Calculated properties

We ran TM on RuCo4Rh4 (Cm) (remark: doubtful: it includes the strain energy of another functional's geometry) and found that its alloy formation enthalpy from the I4/mmm parent compounds RuRh8 and RuCo8 is 66.23 meV atom⁻¹.